Calculated properties

According to r2SCAN, a neutral vacant oxygen site in Ba$_7$BiSb$_2$O$_2$ (space group I4/mmm, tetragonal) (24-atom supercell) has a density of states within about 0.4 eV of the Fermi level of 0.670 states/eV per atom.

According to r2SCAN+D3(BJ)-ATM, a (100) slab of ordered Cd$_{0.8}$Hg$_{0.2}$Te (space group I$\bar{4}$m2, tetragonal) (slab thickness = 9.2 Å) (remark: doubtful: it includes the strain energy of another functional's geometry) has a surface energy of 0.32 J/m2.

At the BEEF-vdW level, LaZnSi (space group I4$_1$md, tetragonal) shows a density of states within about 0.4 eV of the Fermi level of 0.641 states/eV per atom.

According to r2SCAN, Cu4Al3 (space group R3) has a density of states within about 0.4 eV of the Fermi level of 0.257 states/eV per atom.